clean TiN (100) facet, reaction Mo(NtBu)2(NMe2)2 → Mo(NtBu)2(NMe2)* + NMe2* (Mo(NtBu)2(NMe2)2 = bis(tert-butylimido)bis(dimethylamido)molybdenum) at a full inhibitor layer of aniline (bound by aniline → C6H6N* + ½ H2; 4.5 per nm²), less one molecule per cell,, 1.78 nm² supercell, gas pressure 10 Pa by transition-state theory on r2SCAN+rVV10 (remark: not checked against measurements; a higher saddle may lie on the way; from a constrained structure, not a true saddle; other bonds change too; the inhibitors move aside, over an unknown barrier; with estimated vibrations) => log10(r_net / s⁻¹) per site at 150 °C, competing reactions neglected -33.7, log10(r_net / s⁻¹) per site at 250 °C, competing reactions neglected -28.7, log10(r_net / s⁻¹) per site at 350 °C, competing reactions neglected -25.2
clean tungsten (110) surface, reaction [C7H5O]* + MoCl5 → Cl* + [C7H5O]MoCl4* at a full inhibitor layer of benzaldehyde (bound by benzaldehyde → C7H5O* + ½ H2; 2.0 per nm²), 1.48 nm² supercell, gas pressure 10 Pa by transition-state theory on optB88-vdW//r2SCAN+rVV10 (remark: not checked against measurements; the product can fall back, so it assumes a further step that takes 1 s; with estimated vibrations) => log10(r_net / s⁻¹) per site at 250 °C, competing reactions neglected 1.1, log10(r_net / s⁻¹) per site at 400 °C, competing reactions neglected 0.2, log10(r_net / s⁻¹) per site at 550 °C, competing reactions neglected -2.3